Calculated properties

crystal; symmetry; case; theory; V/N [Å³/atom]
S4 Se2 Sn2 Ti1; P-3m1; +1.6% (0001) biaxial strain; PBE+D3(BJ); 22.6